| Compound | Case | Theory | min. F-Rh interatomic distance, d_min [Å] | net Bader charge of the F solute atom [e] | Extra boundary-normal displacement of the grains compared with the clean boundary (positive = expansion) [Å] |
|---|---|---|---|---|---|
| F at the Σ11 [1-10] symmetric tilt grain boundary with (113) boundary plane in fcc Rh | taking the place of rhodium atoms, 2.78 solute atoms per square nanometre | r2SCAN | 2.10 | -0.68 | -0.03 |